formula & symmetry & case & method & remark & result \\
\hline
wurtzite aluminium nitride & #186 & Y$_{Al}$–Zn$_{Al}$, charge +1, spin 1, about C1 symmetry, nucleus: N with 2 Al at 1.87 to 1.93 Å, 1 Zn at 1.96 Å and 1 Y at 2.18 Å, with the most spin & r²SCAN on HSE06 geometries & - & ¹⁴N nuclear quadrupole coupling constant 3.42 MHz; N↑ − N↓ in the atom's Voronoi cell 0.556 electrons \\
hexagonal gallium mononitride & - & Fe$_{Ga}$–Be$_{i}$, charge +1, spin 2, about Cs symmetry, nucleus: N with 1 Be at 1.65 Å, 3 Ga at 1.98 to 2.03 Å and 1 Fe at 2.19 Å, 2.19 Å from the atom with the most spin, mean of 2 alike & r²SCAN on HSE06 geometries & the sign means little, as η is near 1 & ¹⁴N nuclear quadrupole coupling constant -0.79 MHz \\
h-boron nitride & - & C$_{B}$–Va$_{N}$, at the measured lattice, charge -1, spin 1/2, about C1 symmetry, nucleus: N with 2 B at 1.47 to 1.56 Å and 1 C at 1.60 Å, 1.6 Å from the atom with the most spin & r²SCAN on HSE06 geometries & this charge is never the stable one & ¹⁴N nuclear quadrupole coupling constant 3.47 MHz; N↑ − N↓ in the atom's Voronoi cell 0.043 electrons \\
orthorhombic disilicon dinitride oxide & #36 & B$_{Si}$–N$_{O}$, charge 0, spin 1, about C1 symmetry, nucleus: N with 3 Si at 1.71 to 1.73 Å, 2.79 Å from the atom with the most spin & r²SCAN on HSE06 geometries & - & ¹⁴N nuclear quadrupole coupling constant -2.03 MHz; N↑ − N↓ in the atom's Voronoi cell 0.045 electrons \\